Computed values

Within r2SCAN-D4//ωB97X-D3(BJ), the gas-phase dissociative electron attachment e⁻ + HNsBu2 → CH3CH2CHNHCH(CH3)CH2CH3 + CH3⁻ (parent molecule: di-sec-butylamine) (remark: not checked against measurements) is found to have a thermochemical onset at 0 K of 3.15 eV.
a Si vacancy with added 4 H near the interface of SiO2 on the polar faces of 4H-SiC (3.2 Å into the 4H-SiC from interface 1, the Si face, (0001), of 4H-SiC against SiO2) was studied in HISS (remark: one site in one model; the defect moves or rebonds away from this site; not checked against measurements), where its total binding energy with respect to 4 isolated H atoms (positive = stable), with the charge state held at 0 equals 17.05 eV, its binding energy (positive if bound) relative to 4 free H atoms (Fermi level at the VBM of 4H-SiC) equals 13.00 eV and its binding energy (positive if bound) relative to 4 free H atoms (Fermi level at mid-gap of 4H-SiC) equals 16.16 eV.
NbNi3 (Pmmn) (r2SCAN structure, axes a < c < b) was studied in r2SCAN + Boltzmann transport with a constant mean free path (remark: this method missed its lab check; a component's sign depends on the scattering that is assumed; so anisotropic that a polycrystal's value can lie far from the mean), where its 295 K ordinary Hall coeff. (low field, B along a, − for electrons, + for holes) equals 2.17 ×10⁻¹⁰ m³/C, its ordinary low-field Hall coefficient RH for B ∥ b at 295 K (negative for electrons) equals 3.72 ×10⁻¹⁰ m³/C, its ordinary weak-field Hall coefficient at 295 K with the field along the c axis (negative for electron-like carriers) equals -0.316 ×10⁻¹⁰ m³/C and its direction-averaged ordinary low-field Hall coefficient RH at 295 K (negative for electrons) equals 1.86 ×10⁻¹⁰ m³/C.
the gas-phase reaction SbMe2(OH) → SbMe2 + OH was studied in PBE0-D3(BJ) (remark: not checked against measurements), where its ΔH_diss(298 K) of the bond equals 336.1 kJ mol⁻¹ and its reaction entropy at 298 K and 1 bar equals 147 J/(mol K).
An interstitial Ru atom in B-niobium pentoxide (No. 15) was studied in DD-RSH-CAM (remark: a lower state may be missing; a further charge may be stable; the carriers may be the host's own; a charge may not be stable; this method missed its lab check), where its upper limit of the stable charge-state range equals 6 e.
Within HISS, Cl on O's site in amorphous In-Zn oxide (In:Zn = 1:3) (at an O site originally bonded to Zn at 1.95 Å, Zn at 1.98 Å, Zn at 2.01 Å, In at 2.22 Å, Fermi level at the conduction band minimum, against ½Cl2 and ½O2) (remark: a learned potential made the glass; not checked against measurements; one site in one model) is found to have an E_f (q = +1) of 2.25 eV and an E_f (q = -1) of 4.62 eV.
Within ωB97M-V//ωB97X-D3(BJ), the gas-phase dissociation WF3Cl → WF2Cl + F (remark: not checked against measurements; a ground state's spin is unsure) is found to have a 0 K bond dissociation energy of 5.18 eV.
Within harmonic transition-state theory on r2SCAN+rVV10//rev-vdW-DF2, the hexagonal MoSi2(10-11) surface reaction Si2H6(ad) + F(ad) → SiH3SiH2(ad) + HF(ad) (Si termination) (remark: the same calculation in rev-vdW-DF2 missed its lab check on barriers; a bond is so stretched that an adsorbate may be little more than its pieces) is found to have a log10 of the reverse reaction rate per site in s⁻¹ at unit coverages and 300 °C of 1.2.